DFT results

aqueous [MoOF3(OH)(H2O)]⁻, octahedral, doublet by B3LYP-D4/C-PCM with 12 explicit outer waters => mean bond length from Mo to F 1.977 Å, mean bond length from Mo to oxo 1.678 Å, mean bond length from Mo to hydroxide 1.953 Å, mean bond length from Mo to water 2.388 Å, number of hydrogen bonds donated to the outer waters 2, number of hydrogen bonds accepted from the outer waters 5